Relaxed structures from a DFT study of interstitial Na at the perfect screw dislocation in ZnTe (F-43m)

They can include metastable forms and reference structures, such as a clean host or a free molecule. Learned potentials proposed many of the starting structures, and made any amorphous part.

The defect in the dipole's cell (NaTe288Zn288, charge +1), relaxed in r2SCAN:
577
Lattice="22.9788 -21.1906 2.1604 22.2197 21.1906 -2.162 0 0 17.2967" pbc="T T T"
Zn 32.443 11.059 -1.011
Te 14.89 10.078 -0.872
Zn 14.907 7.428 -0.753
Te 29.924 10.232 -0.791
Zn 17.393 10.949 -0.698
Te 17.39 13.594 -0.699
Zn 27.39 14.604 -0.666
Te 19.928 6.571 -0.563
Te 27.427 6.685 -0.583
Te 22.409 10.138 -0.603
Zn 24.896 11.052 -0.628
Te 24.897 13.7 -0.582
Zn 19.875 14.506 -0.579
Zn 22.41 7.491 -0.528
Zn 19.951 3.925 -0.373
Zn 27.418 4.049 -0.411
Te 19.854 17.157 -0.438
Zn 22.333 18.075 -0.392
Te 24.964 3.105 -0.312
Te 22.235 20.72 -0.097
Zn 25.062 0.472 0.035
Te 22.613 -0.471 0.056
Te 30.003 -0.413 0.126
Zn 17.652 0.373 0.06
Te 15.209 -0.556 0.156
Zn 22.71 -3.113 0.342
Te 6.107 3.156 0.339
Te 27.753 -3.939 0.454
Zn 38.744 3.88 0.484
Zn 15.233 -3.171 0.562
Zn 30.262 -3.083 0.562
Zn 8.558 4.101 0.64
Te 36.28 2.909 0.773
Te 8.594 6.723 0.766
Te 32.82 -7.499 0.865
Zn 12.744 -6.661 0.968
Te 12.743 -4.033 0.974
Zn 33.722 7.5 1.013
Te 11.115 10.142 1.027
Te 35.349 -4.052 1.142
Zn 11.127 7.491 1.132
Te 33.713 10.147 1.106
Zn 35.338 -6.684 1.154
Te 10.223 -7.484 1.255
Zn 13.632 10.97 1.257
Te 13.686 2.943 1.414
Zn 31.122 4.125 1.443
Te 16.161 6.528 1.449
Te 31.185 6.739 1.352
Zn 28.658 11.103 1.395
Zn 37.887 -3.302 1.463
Zn 7.664 -3.078 1.546
Te 18.654 10.08 1.481
Te 26.166 10.195 1.525
Te 28.667 13.747 1.467
Zn 16.132 14.46 1.456
Zn 16.171 3.866 1.639
Te 23.681 6.629 1.645
Zn 18.654 7.43 1.574
Zn 26.16 7.551 1.581
Zn 21.142 10.995 1.554
Te 21.14 13.645 1.58
Zn 23.628 14.557 1.594
Te 5.151 -3.935 1.661
Te 23.603 17.206 1.745
Te 37.865 -0.732 1.791
Te 21.232 3.052 1.826
Te 28.687 3.161 1.762
Zn 23.699 3.986 1.828
Zn 40.281 0.28 1.907
Te 7.423 -0.411 1.967
Zn 2.475 0.47 2.073
Te 18.909 -0.515 2.247
Te 26.314 -0.431 2.236
Zn 13.818 0.314 2.215
Zn 21.36 0.419 2.189
Zn 28.737 0.547 2.222
Zn 24.095 -17.199 2.445
Zn 9.687 0.695 2.445
Te 21.62 -18.135 2.452
Te 23.982 -3.986 2.529
Zn 18.97 -3.155 2.539
Zn 4.841 4.042 2.514
Te 24.065 -14.557 2.631
Zn 26.464 -3.075 2.572
Te 40.077 3.005 2.575
Zn 19.034 -13.747 2.704
Zn 26.551 -13.64 2.695
Zn 21.524 -10.19 2.723
Te 21.52 -7.543 2.696
Zn 24.008 -6.634 2.682
Te 16.495 -4.065 2.716
Te 16.536 -14.655 2.84
Te 19.03 -11.101 2.799
Te 26.552 -10.994 2.753
Te 29.058 -7.442 2.812
Zn 16.506 -6.701 2.826
Te 31.599 -3.901 2.795
Te 9.866 3.256 2.831
Zn 29.049 -10.092 2.886
Zn 14.006 -10.198 3.027
Zn 31.572 -6.569 2.977
Zn 34.987 3.902 3.023
Te 14.004 -7.561 3.094
Te 34.406 -0.437 3.148
Te 34.983 6.563 3.121
Zn 11.503 -3.084 3.167
Zn 34.126 -3.052 3.261
Te 12.392 6.578 3.35
Zn 32.443 11.063 3.305
Te 36.606 -7.576 3.35
Te 11.643 -0.494 3.445
Zn 8.96 -6.571 3.461
Zn 12.44 3.926 3.464
Zn 29.908 7.598 3.538
Te 14.891 10.079 3.452
Te 29.925 10.231 3.531
Te 8.973 -3.915 3.634
Te 32.421 3.239 3.566
Zn 14.907 7.429 3.572
Zn 17.394 10.949 3.626
Te 17.394 13.595 3.627
Te 39.095 -4.089 3.71
Te 27.429 6.684 3.741
Te 22.411 10.138 3.72
Zn 24.898 11.052 3.695
Te 24.898 13.7 3.741
Zn 19.878 14.51 3.742
Zn 27.392 14.602 3.657
Zn 32.245 0.663 3.831
Te 19.929 6.571 3.76
Zn 22.412 7.491 3.796
Zn 41.56 -3.165 3.893
Zn 3.869 -3.073 3.862
Te 17.478 2.998 3.865
Zn 27.423 4.049 3.912
Te 19.856 17.161 3.878
Zn 22.337 18.076 3.93
Na 38.196 1.091 4.038
Te 24.968 3.105 4.014
Zn 19.952 3.925 3.951
Te 41.46 -0.505 4.176
Te 3.731 -0.427 4.192
Zn 43.94 0.418 4.248
Zn 6.169 0.542 4.183
Te 22.231 20.721 4.21
Te 22.617 -0.471 4.382
Te 30.008 -0.419 4.433
Zn 17.653 0.373 4.385
Zn 25.065 0.472 4.362
Te 15.209 -0.556 4.48
Te 25.353 -18.085 4.583
Zn 20.368 -17.257 4.661
Te 20.236 -4.031 4.714
Zn 22.712 -3.113 4.666
Te 6.106 3.156 4.662
Te 20.303 -14.615 4.843
Zn 22.797 -13.696 4.805
Te 27.754 -3.942 4.775
Te 27.812 -14.51 4.859
Te 22.79 -11.051 4.88
Zn 25.283 -10.14 4.906
Te 25.28 -7.492 4.859
Zn 20.256 -6.675 4.855
Zn 27.775 -6.596 4.945
Zn 15.234 -3.17 4.886
Zn 30.259 -3.086 4.869
Zn 38.781 3.996 4.881
Zn 15.261 -13.739 5.02
Zn 17.769 -10.221 4.976
Te 17.767 -7.579 4.977
Zn 8.557 4.101 4.963
Zn 30.3 -13.607 5.063
Te 30.309 -10.967 5.074
Te 8.593 6.724 5.089
Te 15.264 -11.098 5.157
Te 32.825 -7.489 5.191
Te 36.152 3.065 5.229
Zn 32.828 -10.144 5.305
Zn 12.745 -6.661 5.291
Te 12.743 -4.032 5.297
Zn 33.717 7.514 5.327
Zn 35.483 0.382 5.377
Te 11.115 10.144 5.351
Te 33.71 10.159 5.425
Zn 35.348 -6.691 5.479
Te 35.354 -4.042 5.451
Zn 11.127 7.492 5.455
Te 10.223 -7.482 5.576
Zn 13.633 10.971 5.581
Te 13.686 2.943 5.738
Te 31.189 6.734 5.672
Zn 28.661 11.101 5.719
Zn 31.13 4.119 5.759
Te 16.162 6.528 5.773
Te 18.655 10.08 5.804
Te 26.169 10.194 5.848
Te 28.669 13.745 5.79
Zn 16.135 14.463 5.777
Zn 37.841 -3.213 5.87
Zn 7.665 -3.08 5.867
Zn 18.655 7.43 5.898
Zn 26.162 7.551 5.905
Zn 21.143 10.995 5.876
Te 21.142 13.646 5.901
Zn 23.63 14.557 5.917
Te 5.152 -3.937 5.983
Zn 16.171 3.866 5.963
Te 23.683 6.628 5.969
Te 21.235 3.052 6.149
Te 28.697 3.161 6.088
Te 23.606 17.207 6.067
Zn 23.701 3.986 6.152
Te 7.423 -0.412 6.287
Zn 40.273 0.357 6.447
Zn 2.472 0.471 6.387
Te 37.791 -0.599 6.461
Zn 13.817 0.314 6.539
Zn 21.363 0.419 6.514
Zn 28.757 0.55 6.544
Te 18.91 -0.514 6.572
Te 26.331 -0.427 6.559
Te 21.615 -18.139 6.787
Zn 24.094 -17.204 6.77
Zn 9.686 0.695 6.766
Zn 4.841 4.041 6.838
Te 23.988 -3.982 6.853
Zn 18.971 -3.153 6.863
Zn 26.471 -3.072 6.896
Te 40.065 2.998 6.924
Te 24.061 -14.561 6.955
Zn 19.051 -13.737 7.033
Zn 26.549 -13.643 7.019
Zn 21.528 -10.185 7.047
Te 21.523 -7.54 7.019
Zn 24.012 -6.631 7.006
Te 16.496 -4.064 7.039
Te 19.032 -11.092 7.123
Te 26.55 -10.997 7.077
Te 29.053 -7.447 7.138
Zn 16.507 -6.699 7.15
Te 31.575 -3.913 7.124
Te 16.52 -14.591 7.175
Zn 29.047 -10.097 7.212
Te 9.866 3.255 7.154
Zn 31.567 -6.585 7.309
Zn 14.006 -10.196 7.353
Te 14.005 -7.558 7.418
Zn 11.503 -3.084 7.49
Zn 34.984 4.066 7.471
Te 34.969 6.68 7.483
Zn 34.114 -3.183 7.582
Te 34.29 -0.497 7.598
Zn 32.442 11.064 7.633
Te 36.607 -7.572 7.677
Te 12.391 6.578 7.673
Zn 8.961 -6.571 7.784
Te 11.642 -0.494 7.769
Zn 12.44 3.926 7.788
Te 14.891 10.079 7.775
Te 32.429 3.325 7.929
Zn 14.907 7.428 7.895
Zn 29.913 7.592 7.866
Te 29.927 10.227 7.856
Zn 17.394 10.949 7.948
Te 17.395 13.595 7.947
Te 39.106 -4.084 8.043
Te 8.974 -3.916 7.956
Te 22.413 10.136 8.041
Zn 24.9 11.051 8.018
Zn 27.395 14.602 7.98
Te 19.931 6.568 8.082
Te 27.431 6.683 8.066
Zn 22.413 7.489 8.118
Te 24.901 13.699 8.062
Zn 19.883 14.503 8.067
Zn 41.583 -3.177 8.22
Zn 3.872 -3.072 8.184
Te 17.479 2.997 8.189
Zn 27.428 4.048 8.242
Te 19.866 17.151 8.208
Zn 32.208 0.796 8.266
Te 24.972 3.105 8.338
Zn 19.953 3.923 8.274
Zn 22.343 18.077 8.254
Te 41.529 -0.528 8.545
Te 3.73 -0.426 8.509
Zn 6.168 0.541 8.503
Te 22.253 20.721 8.541
Zn 43.985 0.425 8.573
Te 22.623 -0.468 8.705
Zn 17.653 0.373 8.708
Zn 25.074 0.472 8.686
Te 15.209 -0.556 8.804
Te 30.018 -0.412 8.767
Zn 36.506 0.384 8.77
Te 25.352 -18.086 8.908
Zn 20.34 -17.255 8.981
Te 20.239 -4.026 9.037
Zn 22.715 -3.11 8.99
Te 6.105 3.155 8.986
Zn 22.798 -13.695 9.13
Te 27.759 -3.934 9.101
Te 20.304 -14.612 9.171
Te 27.812 -14.511 9.182
Te 22.791 -11.049 9.205
Zn 25.284 -10.138 9.231
Te 25.282 -7.489 9.184
Zn 20.261 -6.669 9.179
Zn 15.234 -3.17 9.21
Zn 30.271 -3.093 9.225
Zn 38.769 3.902 9.174
Zn 17.779 -10.209 9.306
Te 17.772 -7.569 9.301
Zn 27.776 -6.591 9.271
Zn 8.556 4.1 9.287
Zn 15.275 -13.706 9.407
Zn 30.299 -13.608 9.387
Te 30.309 -10.97 9.398
Te 36.278 2.994 9.442
Te 8.593 6.722 9.413
Te 15.271 -11.071 9.49
Te 32.826 -7.492 9.518
Zn 32.828 -10.146 9.631
Zn 12.745 -6.66 9.616
Te 12.743 -4.031 9.621
Zn 33.7 7.554 9.701
Te 11.115 10.141 9.675
Zn 35.349 -6.683 9.805
Te 35.348 -4.04 9.801
Zn 11.126 7.491 9.779
Te 33.706 10.188 9.768
Te 10.222 -7.48 9.901
Zn 13.632 10.97 9.905
Te 31.18 6.746 10.016
Zn 28.66 11.101 10.043
Te 13.685 2.943 10.062
Zn 31.12 4.131 10.15
Te 16.161 6.527 10.096
Te 18.658 10.072 10.121
Te 28.668 13.746 10.115
Zn 16.134 14.46 10.097
Zn 37.849 -3.194 10.197
Zn 7.668 -3.08 10.19
Zn 18.656 7.423 10.219
Zn 26.162 7.551 10.23
Te 26.168 10.194 10.173
Zn 21.145 10.989 10.199
Te 21.149 13.637 10.223
Zn 23.635 14.555 10.239
Te 5.155 -3.937 10.304
Zn 16.171 3.865 10.286
Te 23.682 6.629 10.293
Te 28.691 3.159 10.422
Te 23.615 17.204 10.387
Te 21.235 3.053 10.473
Zn 23.702 3.986 10.476
Te 7.428 -0.412 10.606
Te 37.859 -0.587 10.734
Zn 40.284 0.384 10.734
Zn 2.487 0.473 10.713
Zn 21.364 0.42 10.836
Te 18.912 -0.513 10.895
Te 26.332 -0.427 10.885
Zn 13.818 0.313 10.863
Zn 28.762 0.546 10.887
Te 21.612 -18.134 11.104
Zn 24.089 -17.202 11.093
Zn 9.69 0.695 11.085
Te 23.986 -3.982 11.176
Zn 18.973 -3.152 11.187
Zn 26.468 -3.072 11.223
Te 40.084 3.005 11.247
Zn 4.84 4.042 11.162
Te 24.062 -14.56 11.28
Zn 26.549 -13.643 11.343
Te 21.523 -7.539 11.343
Zn 24.011 -6.63 11.331
Zn 19.043 -13.737 11.363
Te 19.035 -11.092 11.449
Te 26.549 -10.998 11.401
Zn 21.529 -10.185 11.372
Te 16.497 -4.061 11.364
Te 16.544 -14.638 11.5
Zn 29.045 -10.099 11.536
Te 29.05 -7.45 11.462
Zn 16.509 -6.695 11.476
Te 31.577 -3.922 11.457
Te 9.866 3.255 11.478
Zn 31.562 -6.586 11.634
Zn 14.009 -10.185 11.69
Te 14.006 -7.55 11.746
Te 34.249 -0.498 11.696
Zn 35.015 3.961 11.723
Zn 11.503 -3.084 11.816
Te 34.985 6.604 11.78
Zn 34.1 -3.096 11.937
Te 36.607 -7.575 12
Te 12.391 6.577 11.997
Zn 32.437 11.075 11.974
Zn 8.96 -6.57 12.111
Te 11.643 -0.494 12.094
Zn 12.44 3.925 12.111
Te 14.89 10.076 12.099
Zn 14.906 7.426 12.219
Zn 29.903 7.603 12.202
Te 29.922 10.236 12.186
Te 8.972 -3.914 12.282
Te 32.45 3.261 12.259
Zn 17.398 10.932 12.266
Zn 24.898 11.052 12.344
Te 17.406 13.572 12.255
Zn 27.392 14.603 12.306
Te 39.109 -4.091 12.361
Te 19.929 6.571 12.408
Te 27.426 6.684 12.393
Zn 22.411 7.49 12.443
Te 22.41 10.137 12.369
Te 24.898 13.7 12.39
Zn 19.887 14.495 12.386
Zn 41.581 -3.166 12.54
Zn 3.879 -3.072 12.507
Te 17.478 2.998 12.512
Te 19.88 17.142 12.516
Zn 32.268 0.701 12.642
Zn 19.951 3.925 12.598
Zn 27.423 4.048 12.573
Zn 22.353 18.073 12.573
Te 24.968 3.105 12.664
Te 41.542 -0.522 12.846
Te 3.747 -0.426 12.831
Zn 6.182 0.542 12.826
Zn 36.404 0.327 12.936
Zn 43.99 0.425 12.898
Te 22.28 20.719 12.852
Te 22.619 -0.47 13.028
Zn 17.653 0.374 13.032
Zn 25.07 0.472 13.009
Te 15.21 -0.555 13.128
Te 30.012 -0.415 13.105
Te 25.353 -18.084 13.23
Zn 20.342 -17.253 13.31
Zn 22.713 -3.111 13.314
Te 6.107 3.156 13.309
Te 20.237 -4.029 13.361
Te 27.75 -3.94 13.426
Te 20.311 -14.609 13.496
Te 27.812 -14.511 13.506
Zn 22.8 -13.693 13.456
Te 22.792 -11.048 13.53
Te 25.279 -7.491 13.508
Zn 20.259 -6.672 13.504
Zn 15.234 -3.169 13.535
Zn 30.258 -3.087 13.542
Zn 38.767 3.878 13.478
Zn 17.773 -10.217 13.63
Zn 25.283 -10.138 13.555
Te 17.769 -7.575 13.626
Zn 27.773 -6.594 13.595
Zn 8.558 4.101 13.611
Zn 15.283 -13.737 13.707
Zn 30.299 -13.609 13.711
Te 30.307 -10.971 13.722
Te 36.282 2.95 13.741
Te 8.593 6.722 13.737
Te 15.27 -11.094 13.811
Te 32.825 -7.495 13.841
Zn 12.745 -6.656 13.945
Te 12.743 -4.029 13.947
Zn 32.827 -10.148 13.955
Zn 33.719 7.51 13.998
Te 11.113 10.139 13.999
Zn 35.348 -6.683 14.128
Te 35.347 -4.047 14.119
Zn 11.126 7.489 14.104
Te 33.712 10.155 14.083
Te 10.221 -7.472 14.232
Zn 13.63 10.968 14.229
Te 31.186 6.736 14.332
Te 13.685 2.944 14.386
Zn 31.138 4.119 14.445
Te 16.161 6.528 14.421
Zn 28.655 11.106 14.371
Te 28.666 13.75 14.441
Zn 16.143 14.421 14.4
Zn 37.841 -3.194 14.506
Zn 7.665 -3.079 14.518
Zn 18.655 7.429 14.547
Te 18.653 10.078 14.454
Te 26.165 10.196 14.499
Zn 21.142 10.993 14.527
Te 5.152 -3.936 14.633
Zn 16.171 3.866 14.611
Te 23.679 6.629 14.618
Zn 26.157 7.552 14.555
Te 21.141 13.643 14.554
Zn 23.628 14.556 14.567
Te 28.698 3.161 14.744
Te 23.605 17.206 14.72
Te 21.231 3.052 14.797
Zn 23.696 3.986 14.8
Te 37.82 -0.579 14.93
Te 7.423 -0.411 14.939
Zn 40.254 0.374 15.008
Zn 2.508 0.475 15.032
Te 18.909 -0.515 15.219
Te 26.321 -0.429 15.211
Zn 13.817 0.315 15.187
Zn 21.361 0.419 15.159
Zn 28.748 0.546 15.204
Te 21.619 -18.134 15.431
Zn 24.092 -17.202 15.419
Zn 9.685 0.695 15.418
Te 23.983 -3.984 15.502
Zn 18.971 -3.154 15.511
Zn 26.465 -3.074 15.547
Zn 4.844 4.043 15.487
Te 24.064 -14.56 15.605
Te 40.074 2.994 15.569
Zn 19.036 -13.745 15.683
Zn 26.549 -13.643 15.668
Te 26.549 -10.999 15.726
Zn 21.525 -10.188 15.696
Te 21.521 -7.541 15.668
Zn 24.009 -6.632 15.656
Te 16.496 -4.065 15.688
Te 16.541 -14.654 15.819
Te 19.032 -11.098 15.773
Te 29.047 -7.452 15.785
Zn 16.506 -6.7 15.8
Te 31.571 -3.926 15.774
Te 9.866 3.256 15.803
Zn 29.044 -10.1 15.859
Zn 14.008 -10.198 16.007
Zn 31.559 -6.586 15.953
Te 34.231 -0.512 16.041
Zn 35.037 3.928 16.019
Te 14.005 -7.56 16.068
Zn 11.502 -3.082 16.141
Te 34.991 6.579 16.098
Zn 34.098 -3.112 16.249
Te 36.604 -7.58 16.324
Te 12.391 6.578 16.322
Zn 8.959 -6.567 16.44
Te 11.643 -0.492 16.419
Zn 12.44 3.926 16.437
Zn 29.907 7.599 16.514
Te 39.14 -4.141 16.626
Te 8.972 -3.912 16.609
Te 32.455 3.267 16.571
Zn 41.596 -3.189 16.846
Zn 3.87 -3.071 16.836
Te 17.477 2.997 16.838
Zn 32.248 0.715 16.934
Te 41.588 -0.538 17.086
Te 3.733 -0.426 17.169
Zn 36.449 0.285 17.176
Zn 44.024 0.426 17.201
Zn 6.17 0.541 17.159
Te 25.358 -18.083 17.555
Zn 20.332 -17.259 17.628
Te 20.234 -4.031 17.686
Te 20.308 -14.614 17.818
Te 27.813 -14.51 17.831
Zn 22.797 -13.695 17.778
Te 25.28 -7.491 17.833
Zn 20.256 -6.674 17.828
Te 22.791 -11.049 17.854
Zn 25.282 -10.139 17.879
Te 17.768 -7.579 17.95
Zn 27.774 -6.593 17.919
Zn 15.281 -13.744 18.016
Zn 30.3 -13.609 18.035
Te 30.307 -10.971 18.046
Zn 17.771 -10.221 17.951
Te 15.269 -11.1 18.132
Zn 32.826 -10.15 18.279
